Task: estimate the B3LYP-D4/C-PCM result for the aqueous cleavage of the Si-N bond of Si(OPO(OH)2)(OH)2-NHSiH3 (a cluster model of nitride in phosphoric acid) by H3PO4 with H3O⁺ (3 extra explicit H2O, [preassociated etchant] = 1 M, associative mechanism) (remark: this method missed its lab check; ωB97M-V's Si-N barriers are far below those from measured etch rates).
Answer: ΔG at 25 °C from the lower to the upper of the two points defining the ωB97M-V barrier 21.1 kJ mol⁻¹